Formula  Case  Method  Remark  E − E_polar for the same capacitor stack [meV per formula unit]  Energy relative to the polar capacitor attributable to the two interfaces plus the field [J/m²]
short-circuited metal/insulator/metal stack of monoclinic P21/c Hf0.5Zr0.5O2(001) with N-terminated TiN(111) contacts on both sides  8 cation planes thick, ordered alloy, clamped to the polar phase's lattice, twofold axis a along the polar phase's long axis, rock-salt TiN strained to fit the film, abrupt single-domain model  LDA on r²SCAN+rVV10 geometries  not checked against measurements; an electrode reconstructed; an electrode reconstructed in the reference capacitor  29  0.68